Calculated properties

formula  space group  method  vibrational contribution to the free energy at 50 K [meV atom⁻¹]  vibrational contribution to the free energy at 100 K [meV atom⁻¹]  vibrational contribution to the free energy at 200 K [meV atom⁻¹]  vibrational contribution to the free energy at 298 K [meV atom⁻¹]  vibrational contribution to the free energy at 600 K [meV atom⁻¹]  vibrational contribution to the free energy at 1000 K [meV atom⁻¹]
Bi4 O11 Ta2  P-1, No. 2  r²SCAN  54  51  37  14  -94  -293
Ge1 Si3  P-4m2, No. 115  r²SCAN  56  54  44  26  -69  -251
Ba3 Ge2 Mg1  Ibam, No. 72  r²SCAN  18  10  -20  -62  -234  -523
LiVCl4  P-1  r²SCAN+U+rVV10  39  36  21  -4  -123  -340
Ba3 Co2 O9 Ru1  Cm, No. 8  r²SCAN+U  60  58  47  28  -68  -250
Cl18 In2 Nb6 V1  R-3, No. 148  r²SCAN+U  34  30  10  -19  -152  -388
S3 Se3 Zr2  Pm, No. 6  r²SCAN+rVV10  36  33  16  -11  -135  -360
LiCaNiF6  P-31c  r²SCAN+U  53  52  41  22  -76  -262
Ga1 O8 Pt3  R-3m, No. 166  r²SCAN+rVV10  73  72  64  49  -30  -190
monoclinic CsSnCl3  P2_1/c, No. 14  r²SCAN+rVV10  19  10  -21  -64  -238  -530
Ag2 Al1 Ga1 Te4  I-4, No. 82  r²SCAN+rVV10  23  15  -13  -52  -216  -494
B2 Ba1 S6  Cmce, No. 64  r²SCAN  59  56  43  21  -82  -275
EuIr2P2  P3221  r²SCAN  39  36  18  -10  -135  -360
Ir1 Mn1 S3  R-3, No. 148  r²SCAN  43  40  27  4  -108  -315
K1 Li1 Te1  P4/nmm, No. 129  r²SCAN+rVV10  28  23  0.0  -34  -180  -433
Ga4 Mn1 O8  C2/m, No. 12  r²SCAN+U  75  74  67  54  -22  -177
F8 In2 Mg1  C2/m, No. 12  r²SCAN  53  51  39  19  -81  -272
Ba4PdO6  R-3c  r²SCAN  45  42  27  2  -112  -322
Cr2 Ge3 O12 Sr3  Ia-3d, No. 230  r²SCAN+U  70  69  61  46  -35  -197
Be1 Na6 S4  P6_3mc, No. 186  r²SCAN  38  35  20  -5  -125  -342
langasite-type Sr3Fe3NbSi2O14  -  r²SCAN+U  71  69  59  41  -48  -220
monoclinic ZnSiO3 pyroxene  -  r²SCAN  86  84  76  62  -14  -167
Al1 O5 Sr1 Ta1  C2/c, No. 15  r²SCAN  71  70  61  45  -40  -207
Cd1 Cu2 Se4 Si1  I-42m, No. 121  r²SCAN  29  24  2  -31  -176  -426